Calculated properties

Zr2O (P42/mnm, tetragonal)
functional: HSE06
electronic DOS in a window of about ±0.4 eV centered on the Fermi energy: 0.391 states/eV per atom

SrCoGa5 (P4/mmm)
functional: HSEsol
electronic DOS in a window of about ±0.4 eV centered on the Fermi energy: 0.302 states/eV per atom

ordered Hf0.75Ti0.25As (P3m1, trigonal)
functional: HSE12s
electronic DOS in a window of about ±0.4 eV centered on the Fermi energy: 0.282 states/eV per atom

LaNi2Ga (R-3m)
functional: r2SCAN
electronic DOS in a window of about ±0.4 eV centered on the Fermi energy: 0.683 states/eV per atom

Mg2RhSi (P63/mmc), neutral Si vacancy, 32-atom cell
functional: r2SCAN-L
remark: doubtful
electronic DOS in a window of about ±0.4 eV centered on the Fermi energy: 0.315 states/eV per atom

Ga4Al4Ti4Cd3Li (Fmm2, orthorhombic)
functional: HISS
electronic DOS in a window of about ±0.4 eV centered on the Fermi energy: 0.269 states/eV per atom
ΔE_mix vs. Pmm2 CdTiAlGa and Pmm2 LiTiAlGa: 7.023 meV/atom

TaNb2O6 (P42/mnm)
functional: TASK
electronic DOS in a window of about ±0.4 eV centered on the Fermi energy: 0.262 states/eV per atom

Pd6Y2P3 (P31m, trigonal), As substitutional on P, sublattice concentration 1/9
functional: r2SCAN-L
electronic DOS in a window of about ±0.4 eV centered on the Fermi energy: 0.446 states/eV per atom

La2Zn4InGa3 (P-4m2), neutral Zn vacancy (site 1 of 3), 30-atom cell
functional: HSE06
electronic DOS in a window of about ±0.4 eV centered on the Fermi energy: 0.283 states/eV per atom

AgCo (P3m1, trigonal)
functional: r2SCAN
electronic DOS in a window of about ±0.4 eV centered on the Fermi energy: 0.637 states/eV per atom
spin polarization near E_F: -60.98 %
largest local spin magnetic moment μ_spin: 2.009 Bohr magnetons

InCuAgPd2 (R3m, rhombohedral), Bi substitutional on Ag, sublattice concentration 1/7
functional: r2SCAN
electronic DOS in a window of about ±0.4 eV centered on the Fermi energy: 0.447 states/eV per atom

GaTi5Sb2 (I4/mcm, tetragonal), neutral Ga on the Ti site (6-fold site), supercell size: 32 atoms
functional: PBEsol
electronic DOS in a window of about ±0.4 eV centered on the Fermi energy: 0.876 states/eV per atom

CoTa2 (I4/mcm, tetragonal), Au substitutional on Co, sublattice concentration 1/8
functional: LDA
electronic DOS in a window of about ±0.4 eV centered on the Fermi energy: 0.919 states/eV per atom

Sc5Te3 (P63/mcm, hexagonal), Zr substitutional on Sc (8-fold site), with 5% zirconium
functional: HSE06
electronic DOS in a window of about ±0.4 eV centered on the Fermi energy: 0.620 states/eV per atom

Sc4BBr3Cl2 (P-1, triclinic)
functional: r2SCAN
electronic DOS in a window of about ±0.4 eV centered on the Fermi energy: 0.377 states/eV per atom

GaNiCoFe (I-4m2, tetragonal), neutral Ni on the Ga site, supercell size: 32 atoms
functional: r2SCAN
electronic DOS in a window of about ±0.4 eV centered on the Fermi energy: 0.513 states/eV per atom
spin polarization near E_F: -32.40 %
net μ_spin per cell: 36.81 Bohr magnetons
largest local spin magnetic moment μ_spin: 2.962 Bohr magnetons